Within optB88-vdW, Ga_Si (next to 5 Ge and 5 W) in WGeSi (Cm) (1-in-12 replacement) is found to have a density of states within about 0.4 eV of the Fermi level of 0.222 states/eV per atom.
Within r2SCAN+D4, Ag4Cu3Al (Pmm2) is found to have a density of states within about 0.4 eV of the Fermi level of 0.275 states/eV per atom.
Within r2SCAN meta-GGA, NbWS3Se (P3m1) is found to have a density of states within about 0.4 eV of the Fermi level of 0.359 states/eV per atom.
Within LAK, V_Li^{0} (next to 4 Li and 4 Pb) in Li3Pb (Fm-3m) (32-atom simulation cell) is found to have a density of states within about 0.4 eV of the Fermi level of 0.309 states/eV per atom.